DFT results

Formula, Symmetry, Case, Method, Remark, ΔE relative to the P-3m1 ordered structure (25% unlike pairs) [meV/atom]
NbMoN2, P-3m1, P-3m1 order with 62% unlike pairs, DFT (PBEsol), doubtful: it includes the strain energy of another functional's geometry, -12.05